First-principles data

- reaction Pt(CH3)3(Cp)* → Pt(cyclo[CCHCHCHCH])(CH3)3* + H* on Si-terminated PtSi(011) (axes b < a < c) precovered with 3.8 N(CH3)2 per nm², 1.58 nm² cell: RPBE//rev-vdW-DF2 (remark: the reactant is unbound in this method, so this means little) activation energy from the adsorbed reactant 2.13 eV
- the reaction Al(N(CH3)2)2* → Al(N(CH3)2)* + N(CH3)2* on Al-terminated Ni2Al3(10-11): rev-vdW-DF2 (remark: this method puts whole depositions too far uphill) energy of reaction with all species adsorbed separately -0.12 eV
- HfB₂ (space group P6/mmm), vacancy-assisted niobium migration, on Hf's site, paired with a vacancy of Hf: RPBE on r2SCAN geometries (remark: not checked against measurements; may not be converged with the cell's size) binding energy of the solute–vacancy pair (positive values mean binding) 0.30 eV
- amorphous Ga-Zn-O with Ga:Zn = 2:1, O atom (neighbours Ga at 1.84 Å (which has 4 O), Ga at 1.88 Å (3 O), Zn at 1.94 Å (4 O); 2.94 Å from the defect) at an O vacancy (charge 0; the missing O was bonded to 3 Ga; nearest metals Ga at 1.4 Å, Ga at 1.9 Å, Ga at 2.7 Å, Zn at 3.2 Å and Ga at 3.5 Å): r2SCAN ΔSCF (remark: not checked against measurements; a learned potential made the glass) O 1s XPS binding energy shift vs. the mean over O atoms in the defect-free film -0.74 eV
- formation of NH₃ and AlBrCl₂(H₂O) from HBr and AlCl₂(NH₂)(H₂O) in aqueous solution, undissociated molecules at 1 mol/L in pure water, no explicit solvent: ωB97M-V/C-PCM//B3LYP-D4 (remark: checked against only a few measurements) Gibbs free energy change for the reaction at 25 °C 16.2 kJ/mol
- Hf_Mo + H adatom pair in a suspended 2H-MoTe₂ monolayer: rev-vdW-DF2 (remark: the same atoms are lower as another defect; a lower bound, as the guest's own compounds aren't counted; not checked against measurements) defect formation energy (DFE) at q = 0, Mo-rich, with Hf relative to hcp Hf and H relative to H₂ gas -0.11 eV, defect formation energy (DFE) at q = 0, Te-rich, with Hf relative to hcp Hf and H relative to H₂ gas -0.64 eV
- diamond cubic Si (space group Fd-3m), Zn on Si's site next to interstitial Co, net spin 1 μB at charge 0 and 2 μB at charge -1: DD-r2SCAN (remark: the spin is unsure; such values missed their lab check) Franck–Condon relaxation energy in charge state 0 after a vertical transition from charge state -1 0.09 eV, S (q = 0, from the q = -1 geometry) 4.5, effective harmonic phonon energy of the q = 0 potential energy curve in the 0/-1 configuration coordinate diagram 19 meV, Franck–Condon relaxation energy in charge state -1 after a vertical transition from charge state 0 0.12 eV, S (q = -1, from the q = 0 geometry) 5.2, effective harmonic phonon energy of the q = -1 potential energy curve in the 0/-1 configuration coordinate diagram 22 meV
- SiO2 on the polar faces of 4H-SiC, Si atom (bonded to 3 C at 1.85 to 1.88 Å and 1 P at 2.18 Å; bonded to the added P; 1.4 Å into the 4H-SiC from the interface at the C face (000-1) of 4H-SiC) at a C dangling bond (backed by three Si) with P in place of the C (charge 0; 0.3 Å into the 4H-SiC from the interface at the C face (000-1) of 4H-SiC) in a stack: HSE06 ΔSCF (remark: atoms' shifts narrowly missed their lab check; one small model of the interface; the frozen core made Si's shifts 12% too large in test molecules) ΔBE(Si 2p) vs. the interior average of defect-free 4H-SiC -0.06 eV